Calculated properties

* CsAlSiO4 (space group P31c), gap: HSE06, wavelength: 589, thickness: 500: r2SCAN with independent particles and HSE06's gap, at 589 nm refractive index at 589 nm, if that lies below the direct gap 1.59, birefringence at 589 nm, if that lies below the direct gap 0.010
* strontium aluminum niobate (space group Fm-3m, #225), gap: HSE06, wavelength: 589, thickness: 500: r2SCAN with independent particles and HSE06's gap, at 589 nm refractive index at 589 nm, if that lies below the direct gap 2.09, birefringence at 589 nm, if that lies below the direct gap 0.000
* Be1 O2 Zn1 (space group Pna2$_1$, #33), gap: HSE06, wavelength: 589, thickness: 500: r2SCAN with independent particles and HSE06's gap, at 589 nm refractive index at 589 nm, if that lies below the direct gap 1.84, birefringence at 589 nm, if that lies below the direct gap 0.026
* F16 Li4 O7 Re4 S1 (space group Pm, #6), gap: HSE06, wavelength: 589, thickness: 500: r2SCAN with independent particles and HSE06's gap, at 589 nm refractive index at 589 nm, if that lies below the direct gap 1.97, birefringence at 589 nm, if that lies below the direct gap 0.227
* Ba2 Ir1 O6 Ta1 (space group Fm-3m, #225), gap: HSE06, wavelength: 589, thickness: 500: r2SCAN with independent particles and HSE06's gap, at 589 nm refractive index at 589 nm, if that lies below the direct gap 2.36, birefringence at 589 nm, if that lies below the direct gap 0.000